When NaTc<sub>3</sub>P<sub>2</sub> (C2/m, #12) is calculated with DFT (r2SCAN), the ρ<sub>calc</sub> is 6.18 g/cm³, the E<sub>hull</sub> (compound itself excluded from the hull) is 96 meV atom⁻¹, the energy of cohesion is 4.84 eV per atom and the electronic DOS g(E<sub>F</sub>) is 0.47 per eV per atom. We ran DFT (r2SCAN) on Gadox (Gd<sub>2</sub>O<sub>2</sub>S) and found that its ρ<sub>calc</sub> is 7.32 g/cm³, its E<sub>hull</sub> (compound itself excluded from the hull) is -118 meV atom⁻¹ and its energy of cohesion is 6.75 eV per atom. In experiments on it, the density is 7.34 g/cm³.